{"compound": "Nb6Cu7", "space_group": "R-3m", "method": "r2SCAN", "calculated band gap [eV]": 0.00}
{"compound": "ZrTi2MoZn2", "space_group": "Cmmm", "system": "+1.5% uniaxial strain along [001]", "method": "HSE06", "calculated band gap [eV]": 0.00}
{"compound": "monoclinic CrW₃O₁₂", "space_group": "Cm", "method": "HSE06", "calculated band gap [eV]": 2.28}
{"compound": "tetragonal carbon dioxide (CO₂)", "space_group": "P4₂/mnm", "system": "at 4 GPa", "method": "PBE0", "calculated band gap [eV]": 9.68}